In<sub>3</sub>GaSe<sub>2</sub>S<sub>2</sub> (space group #156), +1.5% (0001) biaxial strain by PBE+D3(BJ) -> lattice strain Δd/d<sub>0</sub> of the (0001) planes -1.011 %
Na<sub>2</sub>Sb<sub>2</sub>TeSe<sub>3</sub> (space group #6) by PET-OMat-S (machine-learned potential) -> cell volume per atom 28 Å3/atom